hexagonal Ca2Cu3Zn (10-10) surface (P6_3/mmc, hexagonal), thickness t = 4.6 Å | HSE | work function: 2.57 eV
hexagonal GeMn2 (10-10) surface (P6_3/mmc, hexagonal), thickness t = 7.1 Å | HISS (remark: doubtful) | work function: 3.80 eV
Zr3CoNi2Al3, (10-10) film, about 12 Å thick (on the ordered crystal's own axes) | TASK | work function: 3.35 eV
cubic AlIrTaTc (110) surface (F-43m, cubic), thickness t = 8.7 Å | LDA | work function: 4.91 eV
rhombohedral NiPt2Si4 (11-20) surface (R-3m, rhombohedral), thickness t = 3.8 Å | r²SCAN | work function: 5.00 eV
rhombohedral Au2CuSr (11-20) surface (R-3m, rhombohedral), thickness t = 11.1 Å | HISS | work function: 3.54 eV
rhombohedral aluminum (10-10) surface (R-3m, rhombohedral), thickness t = 10.7 Å | HISS | work function: 4.21 eV [measured: Al (fcc, Fm-3m): work function = 4.2 eV (photoelectric)]
orthorhombic CaGePt (100) surface (Imm2, orthorhombic), thickness t = 4.3 Å | SCAN+rVV10 | work function: 3.19 eV
AlGaSc, slab model of the (001) surface, ~8 Å thick, indexed on the ordered crystal's axes, outermost Ga replaced by Cd | r²SCAN | work function: 3.71 eV
monoclinic CoV10 (001) surface (C2/m, monoclinic), thickness t = 11.1 Å | r2SCAN+rVV10 | work function: 4.05 eV
tetragonal AgHfMgZr (110) surface (P4mm, tetragonal), thickness t = 4.5 Å | GGA-PBEsol | work function: 3.71 eV
trigonal ordered W0.5Mo0.5Ru3 (0001) surface (P-3m1, trigonal), thickness t = 8.6 Å | HSE | work function: 4.65 eV
Sc3RuAg2 (P4/mmm), (110) surface, 4.6 Å film | GGA-PBEsol | work function: 3.58 eV
monoclinic BiIrO4 (001) surface (P2_1/c, monoclinic), thickness t = 11.0 Å | r2SCAN+D3(BJ) | work function: 5.29 eV
rhombohedral BaGa4Pt2Rh (10-10) surface (R-3m, rhombohedral), thickness t = 4.9 Å | GGA-PBEsol | work function: 4.04 eV
monoclinic Al2Cu (010) surface (P2_1/m, monoclinic), thickness t = 8.4 Å | HSE | work function: 4.27 eV